Computed values

[DFT (r2SCAN)] AlB2-type niobium diboride, uniaxial strain ε = +1% along [0001]: lowest Γ-point phonon frequency excluding acoustic modes (imaginary reported as negative) = 419.2 cm-1
[SevenNet-l3i5 (machine-learned potential)] ZrSiC2 (No. 160): lowest Γ-point phonon frequency excluding acoustic modes (imaginary reported as negative) = 148.3 cm-1
[GFN1-xTB (tight binding)] InGa3N4 (P3m1): lowest Γ-point phonon frequency excluding acoustic modes (imaginary reported as negative) = 58.27 cm-1
[PET-OMat-S (machine-learned potential)] Sc2BN3 (P3m1): lowest Γ-point phonon frequency excluding acoustic modes (imaginary reported as negative) = -307.8 cm-1
[DFT-PBEsol] w-boron nitride (No. 186), (0001) biaxial strain, ε = +1.5%: lowest Γ-point phonon frequency excluding acoustic modes (imaginary reported as negative) = 467.1 cm-1, direction-averaged optical dielectric constant = 4.599 [measured: unstrained BN (zincblende, F-43m): electronic permittivity 4.46 (300 K)]
[DFT-PBE] wurtzite cadmium oxide: lowest Γ-point phonon frequency excluding acoustic modes (imaginary reported as negative) = 58.78 cm-1
[PBE+D3(BJ)] 3R-indium monoselenide: lowest Γ-point phonon frequency excluding acoustic modes (imaginary reported as negative) = 39.30 cm-1
[DFT (LDA)] WO3 (Pm-3m), +2.4% biaxial strain in the (001) plane: lowest Γ-point phonon frequency excluding acoustic modes (imaginary reported as negative) = -366.1 cm-1
[DFT (LDA)] Ga2AlAs3 (No. 156), uniaxial strain ε = +2% along [11-20]: lowest Γ-point phonon frequency excluding acoustic modes (imaginary reported as negative) = 55.72 cm-1
[DFT (LDA)] Cu3Ga (No. 221), cell parameters taken from Ni3Ga: lowest Γ-point phonon frequency excluding acoustic modes (imaginary reported as negative) = 195.8 cm-1
[EAM (force field)] PtCuAl3 (No. 156) (remark: doubtful: it relaxed to a cell whose proportions differ from the given one's by over 8%): lowest Γ-point phonon frequency excluding acoustic modes (imaginary reported as negative) = 64.45 cm-1
[PET-OMat-S (machine-learned potential)] CuGaSi (F-43m), on the lattice of AgGaSi: lowest Γ-point phonon frequency excluding acoustic modes (imaginary reported as negative) = 35.38 cm-1
[DFT-PBE] ZrSn3S8 (No. 166), (0001) biaxial strain, ε = +0.75%: lowest Γ-point phonon frequency excluding acoustic modes (imaginary reported as negative) = -25.21 cm-1
[DFT (LDA)] ordered Ge0.875Si0.125 (No. 25), (100) biaxial strain, ε = -3%: lowest Γ-point phonon frequency excluding acoustic modes (imaginary reported as negative) = 73.24 cm-1
[DFT-PBE] ordered Ge0.25Si0.75 (No. 156), +1.6% strain along [0001], no Poisson relaxation: lowest Γ-point phonon frequency excluding acoustic modes (imaginary reported as negative) = 91.69 cm-1
[DFT-PBEsol] ZrTa (No. 164): lowest Γ-point phonon frequency excluding acoustic modes (imaginary reported as negative) = -98.36 cm-1
[DFT (r2SCAN)] columbite-type tin dioxide: lowest Γ-point phonon frequency excluding acoustic modes (imaginary reported as negative) = 145.0 cm-1
[Stillinger-Weber (force field)] ordered HgS0.5Se0.5 (No. 156): lowest Γ-point phonon frequency excluding acoustic modes (imaginary reported as negative) = 33.90 cm-1
[MACE-MPA-0 (machine-learned potential)] LaNaTi2O6 (No. 123): lowest Γ-point phonon frequency excluding acoustic modes (imaginary reported as negative) = -40.25 cm-1
[PBEsol+D3] BiSbTe3 (No. 160): lowest Γ-point phonon frequency excluding acoustic modes (imaginary reported as negative) = 49.13 cm-1
[vdW-DF-cx] Li2CuSb (No. 225): lowest Γ-point phonon frequency excluding acoustic modes (imaginary reported as negative) = 61.31 cm-1
[GFN1-xTB (tight binding)] TaW6 (I4/mmm): lowest Γ-point phonon frequency excluding acoustic modes (imaginary reported as negative) = 90.13 cm-1
[DFT-PBE] half-Heusler titanium nickel tin (No. 216), (001) biaxial strain, ε = +1.5%: lowest Γ-point phonon frequency excluding acoustic modes (imaginary reported as negative) = 202.2 cm-1
[DFT-PBE] ordered In0.25Ga0.25Al0.5N (No. 111): lowest Γ-point phonon frequency excluding acoustic modes (imaginary reported as negative) = 151.3 cm-1